Simulation summary

DFT-r2SCAN predicts that hexagonal Pt3Rh in #187 has a basal-plane ρλ of 4.453 10⁻¹⁶ Ω m² and a ρλ product along [001] of 6.836 10⁻¹⁶ Ω m².
PBEsol on HSE06 bands + spin-orbit coupling predicts that rhombohedral KLi2As in #160 has an isotropic average of the electron mobility at T = 300 K of 156.9 cm² V⁻¹ s⁻¹, a μn (⊥ c, T = 300 K) of 140.2 cm² V⁻¹ s⁻¹, a c-axis electron mobility at 300 K of 190.3 cm² V⁻¹ s⁻¹, a 300 K hole mobility μp, avg. over crystal directions of 26.84 cm² V⁻¹ s⁻¹, a basal-plane μp at 300 K of 39.29 cm² V⁻¹ s⁻¹ and a hole mobility parallel to c at T = 300 K of 1.959 cm² V⁻¹ s⁻¹.
vdW-DF-cx predicts that tetragonal NbTiGe in #139 (constrained to the NbNiGe lattice) has a density of electronic states g(E) within roughly 0.2 eV on either side of the Fermi level of 0.757 states/eV per atom.
DFT-HSE06 predicts that tetragonal AgHg2GaS4 in #121 has a cell volume per atom of 23.8 Å^3/atom.